Computed values

crystal & symmetry & theory & remark & result \\
\hline
NaCdBr$_3$ & R$\bar{3}$ & HSE & - & calculated bandgap energy 4.20 eV \\
Sr$_3$La$_2$CoFe$_4$O$_{15}$ & R$\bar{3}$m & r2SCAN+U & - & number of 5d electrons per lanthanum atom in filled states 1.1; occupied La 5d band center relative to the Fermi level -3.45 eV; number of 4f electrons per lanthanum atom in filled states 0.2; occupied La 4f band center relative to the Fermi level -2.51 eV; number of 3d electrons per cobalt atom in filled states 6.9; occupied Co 3d band center relative to the Fermi level -4.01 eV \\
MgCrRu2 & P4/mmm & r2SCAN with spin–orbit coupling & - & magnetocrystalline anisotropy K 1.16 MJ/m³; magnetocrystalline anisotropy energy 0.40 meV per magnetic atom \\
V$_3$SnN & Cmcm & r²SCAN & - & DOS at the Fermi level (SOC included) 0.48 per eV per atom \\
F4InSc & No. 15 & HSE & - & calculated lowest direct bandgap 3.78 eV; calculated SOC-corrected band gap 3.66 eV \\
TlCdMoF$_7$ & Cmcm & r2SCAN+U & - & magnitude of m$_s$(Mo) with SOC 1.15 μB; net μ$_{spin}$ (SOC) 2.00 μB per formula unit \\
BiMg$_2$GaO$_6$ & R3 & r2SCAN shifted to the HSE06 gap & - & direct absorption edge (α = 1 μm⁻¹) 2.84 eV; calculated absorption onset energy minus bandgap 0.13 eV; direct absorption edge (α = 10 μm⁻¹) 3.36 eV; coefficient of direct absorption for 589 nm light 0.00 per μm; photovoltaic efficiency limit of a 0.5 μm film from direct optical transitions 6.1 % \\
Mg$_4$Ir$_2$SnSi & P$\bar{6}$m2 & r²SCAN & - & V$_{zz}$(Sn) 34.2 ×10²¹ V/m²; η$_Q$(Sn) 0.00; V$_{zz}$(Si) 5.72 ×10²¹ V/m²; η$_Q$(Si) 0.00 \\
Na$_2$TmSbTe$_4$ & P2/m & HSE & 4f levels left out & calculated bandgap energy 1.41 eV \\
BaLaMn$_2$Se$_5$ & P4/mmm & r2SCAN+rVV10 & - & heat of formation -1.57 eV/atom \\
Ba$_5$Pd$_2$In & I4/mcm & r²SCAN & - & d ln M/d ln V 0.19; hydrostatic bulk modulus 23.1 GPa \\
TlMnNpBr$_6$ & P$\bar{3}$1c & r2SCAN+U+rVV10 shifted to the HSE06 gap & - & direct absorption edge (α = 1 μm⁻¹) 4.57 eV; calculated absorption onset energy minus bandgap 0.88 eV; direct absorption edge (α = 10 μm⁻¹) 4.66 eV; coefficient of direct absorption for 589 nm light 0.00 per μm; photovoltaic efficiency limit of a 0.5 μm film from direct optical transitions 0.1 % \\